{"compound": "TiN (titanium nitride)", "space_group": "Fm-3m", "system": "substrate-free layer, 3.06 nm thick, parallel to the (111) plane, 25 atomic layers thick, Ti-terminated top and bottom, current in the [10-1] direction at 300 K, site-projected within atomic spheres", "method": "r2SCAN meta-GGA", "remark": "magnetic here, unlike the bulk, perhaps spuriously", "relative surface-state contribution to the ballistic conductance (states with over 75% weight within 5 Å of the surface) [%]": 8}